Calculated properties

transition-state theory on HSE06-D3(BJ)//r2SCAN+rVV10 run on Si(100)-(2×1), with one H on each dimer atom, etch step (*Ge)2(*SiH)SiH + H2O2(g) → (*Ge)(*SiH)SiH(OH) + *Ge(OH) (H2O2 breaking the Si-Ge back bond; Ge in place of two of the site's Si neighbours), 1.18 nm² cell (remark: r2SCAN+rVV10 missed its lab check on barriers; a lower path may exist; a structure isn't fully relaxed) finished: base-10 logarithm of the forward rate per unoccupied site in s⁻¹, from the gas at 1 Torr, 25 °C = -16.4, base-10 logarithm of the forward rate per unoccupied site in s⁻¹, from the gas at 1 Torr, 250 °C = -8.3, base-10 logarithm of the forward rate per unoccupied site in s⁻¹, from the gas at 1 Torr, 600 °C = -3.8, log10 of the rate coefficient in s⁻¹ for crossing the activation barrier from the adsorbed state, 25 °C = -10.0, log10 of the rate coefficient in s⁻¹ for crossing the activation barrier from the adsorbed state, 250 °C = -0.5, log10 of the rate coefficient in s⁻¹ for crossing the activation barrier from the adsorbed state, 600 °C = 4.7